DFT results

Formula	System	Method	Remark	Result
a shorted capacitor of wurtzite Al0.86Sc0.14N (0001) between Cu(111) electrodes	8 cation planes thick, ordered alloy with zigzag chains of the rarer cation, fcc Cu strained to fit the film, abrupt single-domain model	RPBE on r2SCAN+rVV10 geometries	the same calculation in HSE06 missed its lab check	electron barrier height for polarization directed away from the interface 1.82 eV; electron Schottky barrier height with polarization pointing toward the interface 1.73 eV; p-type Schottky barrier with polarisation pointing away from the interface 1.66 eV; p-type Schottky barrier with polarisation pointing towards the interface 1.75 eV
B3 aluminum arsenide	oxygen interstitial (O_i), neutral, defect concentration 1 × 10²⁰ cm⁻³	r2SCAN + T-matrix and Boltzmann transport	this method missed its lab check; rough, as an atom is too loosely held to be harmonic	mean defect-induced phonon scattering rate at 0.5 THz 3.1 ns⁻¹; mean defect-induced phonon scattering rate at 1 THz 0.26 ns⁻¹; mean defect-induced phonon scattering rate at 1.5 THz 1.7 ns⁻¹; mean defect-induced phonon scattering rate at 2 THz 36 ns⁻¹; mean defect-induced phonon scattering rate at 3 THz 49 ns⁻¹; mean defect-induced phonon scattering rate at 4 THz 47 ns⁻¹